We ran r2SCAN on GaAuPt2 in P2/m and found that its formation enthalpy is -0.4 eV per atom.
When GaIn2As3 in I-4m2 is calculated with HSE06+D3, the formation enthalpy is -0.3 eV per atom.
We ran r2SCAN on CuAcTe2 in P2_1/c and found that its formation enthalpy is -1.2 eV per atom.
When SrK2Br3Cl in Pmc2_1 is calculated with r2SCAN, the formation enthalpy is -2.3 eV per atom.
We ran r2SCAN on PtMgTb in P-62m and found that its formation enthalpy is -1.0 eV per atom.
When lithium tellurate in P2/c is calculated with r2SCAN, the formation enthalpy is -1.7 eV per atom.
We ran PBE on Re2Ce in Fd-3m and found that its formation enthalpy is 0.0 eV per atom.
We ran r2SCAN+D4 on Al2SbAs in I-42d and found that its formation enthalpy is -0.4 eV per atom.